Calculated properties

We ran r2SCAN meta-GGA on tetragonal Ba3Zn2Sc2P2O5 [I4/mmm] and found that its magnetic moment per atom is 0.00 Bohr magnetons per atom.
When monoclinic LiBa2LaBe2(CO3)6 [C2] is calculated with r2SCAN meta-GGA, the magnetic moment per atom is 0.00 Bohr magnetons per atom.
When tetragonal Ti2Co2NiCuIn2 [P-4m2] is calculated with DFT (PBEsol) (remark: the magnetic order is undecided), the magnetic moment per atom is 0.00 Bohr magnetons per atom.
We ran r²SCAN+rVV10 on monoclinic Cr2Se3 [C2/c] (remark: the magnetic order is undecided) and found that its magnetic moment per atom is 1.20 Bohr magnetons per atom.